compound & system & method & remark & core-electron binding energy shift ΔCEBE of In 3d from the In mean in the defect-free film [eV] \\
\hline
reduced-density amorphous InGaZnO$_4$ (ρ = 4.75 g cm⁻³) & In atom (neighbours O at 2.00, 2.06, 2.09 and 2.13 Å; nearest metal In at 3.26 Å; 2.4 Å from the defect) at an O vacancy (charge +2; the missing O was bonded to 3 In and 1 Ga; nearest metals In at 2.4 Å, In at 2.6 Å, Ga at 2.7 Å, In at 3.0 Å and Zn at 3.6 Å) & LAK ΔSCF on r2SCAN geometries & not checked against measurements; a learned potential made the glass; the structure isn't a minimum in HSE06; includes a lasting rearrangement of the glass; without the cell's charged background, about 0.2 eV higher per unit of positive charge & 0.56 \\